Crystal, Case, Method, Remark, Result
amorphous InGaZnO_x (In/Ga/Zn molar ratio 3/1/1), "Zn atom (bonded to 4 O at 1.92 to 2.02 Å), defect-free, quenched sample 5", r²SCAN with semicore states, such values missed their lab check; a learned potential made the glass, QCC C_Q for Zn-67 -20.4 MHz
monoclinic zirconium dioxide, "La replacing Zr next to an O vacancy, charge 0, spin 1/2, on the O site with 3 Zr at a mean 2.09 Å, about C1 symmetry, nucleus: La with 7 O at 2.24 to 3.13 Å, part of the defect, 3.38 Å from the atom with the most spin", r²SCAN on HSE06 geometries, hardly checked against measurements for such a metal; the isotropic part lacks core polarization, isotropic hyperfine constant a_iso of ¹³⁹La 358 MHz; anisotropic HF constant b of ¹³⁹La (defined by A∥ = a + 2b) 38.9 MHz
a-InGaO (In:Ga = 1:5), "O atom (of a hydroxyl; neighbours Ga at 1.87 Å (which has 4 O), Ga at 2.06 Å (5 O); H at 0.972 Å; 0.97 Å from the defect) at interstitial H (charge +1; as a hydroxyl; nearest metals Ga at 2.4 Å, Ga at 2.5 Å, Ga at 2.6 Å, Ga at 2.8 Å and Ga at 3.1 Å)", HSE06 ΔSCF on r²SCAN geometries, "a learned potential made the glass; includes a lasting rearrangement of the glass; without the cell's charged background, about 0.2 eV higher per unit of positive charge", O 1s XPS binding energy shift vs. the mean over O atoms in the defect-free film 1.05 eV
α-cristobalite SiO₂(101) surface with 4.9 single silanol groups per nm², "gain peak (mostly the O-C stretch of CH3 bonded to O) in the infrared difference spectrum (after less before, reacting groups only, field normal to the surface, 20 cm-1 line width) of the step Hf-O-H* + Ti(OMe)4 → Hf-O-Ti(OMe)3* + MeOH (earlier: HfCl4 binds at O-H and loses Cl as HCl, then H2O replaces the grafted group's Cl with OH, releasing HCl (three times)), 1.6 nm² cell", r²SCAN+rVV10, such values missed their lab check in r2SCAN+rVV10; the product may have lower forms, harmonic vibrational wavenumber ν̃ 1146 cm⁻¹